Simulation summary

| formula | space group | method | result |
|---|---|---|---|
| Cu1 Li2 Sb1 | F-43m | r2SCAN | average longitudinal optical (LO) phonon energy 32 meV |
| Ag1 B1 S2 | I-42d | r2SCAN | mean on-site force constant Φii of Ag 54 N/m; mean on-site force constant Φii of B 198 N/m; mean on-site force constant Φii of S 198 N/m |